DFT results

[r2SCAN on r2SCAN+rVV10 geometries] a free-standing (101) film of 6 cation layers cut from polar orthorhombic (Pca21) ZrO2, polar axis c, with 3 H2O taken up on each face and 1 × (H⁺ taken off on the positive face and H⁺ added on the negative face) per 37 Å² cell (remark: not checked against measurements): specific surface energy (mean of both faces, relative to the crystal and free H2O at 0 K) = -0.14 J m-2, formation energy relative to monoclinic P21/c bulk and gas-phase H2O at 0 K = -5.6 meV per cation, bulk energy difference ΔE, parent phase minus monoclinic (P21/c) phase = 50.0 meV per cation, reaction energy per cell of the bare film taking up H2O (negative when exothermic) = -9.072 eV
[r2SCAN on r2SCAN+rVV10 geometries] a free-standing (110) film of 10 cation layers cut from monoclinic (P21/c) Hf0.5Zr0.5O2, Hf and Zr in alternate planes, bare (remark: not checked against measurements): specific surface energy (mean of both faces) = 1.58 J m-2, relative energy with the bulk monoclinic (P21/c) phase set to zero = 376.8 meV per cation, bulk energy difference ΔE, parent phase minus monoclinic (P21/c) phase = 0.3 meV per cation, magnitude of the vacuum-level offset between the two faces = 0.08 eV
[r2SCAN+rVV10] substrate-free HfO2 film 5 cation layers thick, cut parallel to the (211) plane of the antipolar Pbca crystal, indexed on a 10.0 × 5.2 × 5.0 Å cell, at -3% biaxial strain, bare (remark: not checked against measurements): specific surface energy (mean of both faces, relative to the equally strained crystal) = 1.46 J m-2, E − E_bulk(monoclinic P21/c, unstrained) = 498.7 meV per cation, E_rel of the parent bulk at equal strain (ref. unstrained bulk m-phase, P21/c) = 114.3 meV per cation, magnitude of the vacuum-level offset between the two faces = 0.00 eV